Formula	Space group	System	expt.	Method	Remark	Result
Zr6C2N	-	(101) slab, about 10 Å thick ({301} on the underlying tetragonal axes), with Ge for the outermost C	-	r²SCAN	-	work function 4.77 eV
Cd4HfSnO8	P2/m	neutral V_{Cd} (site 2 of 2), 28-atom cell, from the pure elements	-	r²SCAN	-	defect formation energy 5.29 eV
NaAlP2Se6	C2	2D slab, 1 layer	-	r²SCAN+rVV10	-	electron affinity 3.78 eV
YScIrZn(110) surface	F-43m	7.1 Å film	-	GGA-PBEsol	-	density of states within about 0.2 eV of the Fermi level 0.760 states/eV per atom
Ni2CuIn2	P3m1	-	-	GGA-PBEsol	-	elastic constant C33 241.3 GPa; elastic constant C44 27.44 GPa; Poisson's ratio (Hill average) 0.357; longitudinal speed of sound in a polycrystal 4.466 km/s; transverse speed of sound in a polycrystal 2.103 km/s; elastic Debye temperature 282.1 K
Y4Sb3Te	Cmmm	-	-	r²SCAN	-	energy of formation -1.49 eV per atom
Al6N2P3As	Cm	neutral P-on-N antisite (site 2 of 2), 36-atom cell, from the pure elements	-	GGA-PBEsol	-	defect formation energy 1.33 eV
RhPd4Ni4	I4/mmm	-	-	r²SCAN	-	density of states within about 0.2 eV of the Fermi level 0.993 states/eV per atom; spin polarisation near the Fermi level -74.60 %; shear modulus (Hill average) 73.85 GPa; Young's modulus (Hill average) 196.9 GPa; elastic constant C11 284.9 GPa; elastic constant C12 141.1 GPa
Y2Pd2Al(100) surface	P4/mbm	11.1 Å film	-	GGA-PBEsol	-	density of states within about 0.2 eV of the Fermi level 0.680 states/eV per atom
ordered CaZn2In0.5Ga1.5	P-4m2	neutral V_{Zn} (site 1 of 3), 30-atom cell	-	HSE	-	density of states within about 0.4 eV of the Fermi level 0.316 states/eV per atom
RuPSe	P21/c	(010) surface, 11.8 Å film	-	LDA	doubtful: it includes the strain energy of another functional's geometry	surface energy 1.51 J/m²
ordered Mg0.25Cd0.75Te	I-42m	Zn_{Cd} (site 1 of 2), 1 in 12	-	PBE0	-	theoretical widest gap near the Fermi level 2.548 eV; theoretical gap between filled and empty levels 2.548 eV
Pd2As	Cc	-	-	r²SCAN	-	lattice constant a 3.394 Å; lattice constant b 16.86 Å; lattice constant c 6.569 Å
wurtzite zinc(II) oxide	P63mc	Pt_{Zn}, 1 in 18	-	GGA-PBEsol	-	net spin moment of the cell 2 μB; largest spin moment on one atom 0.955 μB
MgScZrIr	F-43m	-	-	GGA-PBEsol	-	energy of formation -0.46 eV per atom
Fe11Si5	Pm-3m	Li_{Si} (site 2 of 3), 1 in 10	-	r²SCAN+rVV10	doubtful: the cells may be in different spin or electronic states, so their differences needn't come from the stated change	spin polarisation near the Fermi level -34.71 %; net spin moment of the cell 44.02 μB
Hf2Zr2MoC5	R3m	neutral V_{C} (site 4 of 5), 30-atom cell	-	r²SCAN	-	density of states within about 0.4 eV of the Fermi level 0.220 states/eV per atom
K2SBrCl5	I4mm	-	-	PBEsol+D3(BJ)	-	volume 24.0 Å³ per atom
CdHg3Se4	Pmn21	P substituting for Se (site 1 of 3), 1 in 16	-	HISS	-	largest spin moment on one atom 0.110 μB
germanium(II) oxide (GeO)	Imm2	-	GeO (phase not stated): formation enthalpy = -250 kJ/mol (298 K)	r²SCAN+rVV10	-	energy of formation -1.16 eV per atom
Ta3W2Mo3	Immm	-	-	GGA-PBEsol	-	density of states within about 0.2 eV of the Fermi level 0.450 states/eV per atom; shear modulus (Hill average) 119.9 GPa; Young's modulus (Hill average) 312.6 GPa; Poisson's ratio (Hill average) 0.304; longitudinal speed of sound in a polycrystal 5.256 km/s; transverse speed of sound in a polycrystal 2.790 km/s
Ta3WMo4Ru4Pt4	Immm	-	-	SevenNet-0 (machine-learned potential)	-	bulk modulus 259 GPa
tin sesquiselenide (Sn2Se3)	Pnma	(010) surface plane, 6.0 Å film	-	LDA	doubtful: the cells may differ in a second way, such as a distortion that only some of them made, so their differences needn't come from the stated change	electron affinity 4.60 eV
Ti4AlSiN2(11-20) surface	P-6m2	5.9 Å film	-	PET-MAD-S 1.6 (machine-learned potential)	-	surface energy 2.35 J/m²
HfNi9Si2	P4/mmm	neutral V_{Hf}, 48-atom cell	-	GGA-PBEsol	-	density of states within about 0.4 eV of the Fermi level 0.818 states/eV per atom
Ga2AlSb3	P31m	Sn_{Al}, 1 in 6	-	r²SCAN+rVV10	-	theoretical widest gap near the Fermi level 0.402 eV; theoretical gap between filled and empty levels 0.000 eV
CdZn2O3(110) surface	I4/mmm	9.0 Å film	-	MACE-MPA-0 (machine-learned potential)	-	surface energy 0.38 J/m²
CsAg2BrCl2	Cmcm	-	-	GGA-PBEsol	-	mean electron mass 0.38 electron masses
Au8Ag3In2	Cmmm	neutral H interstitial, 26-atom cell, from the pure elements	-	rev-vdW-DF2	doubtful: it includes the strain energy of another functional's geometry	defect formation energy 0.63 eV
NbCoAs	Pnma	-	-	r²SCAN	-	lattice constant a 6.280 Å; lattice constant b 3.719 Å; lattice constant c 7.107 Å
GaP	P42/mnm	N substituting for P, 1 in 16	GaP (F-43m): band gap = 2.24 eV (p-type)	HSE	-	theoretical widest gap near the Fermi level 1.742 eV; theoretical gap between filled and empty levels 1.742 eV
AuAg2SiSe4(100) surface	I-42m	11.5 Å film	-	HSE	doubtful: it includes the strain energy of another functional's geometry	surface energy 0.17 J/m²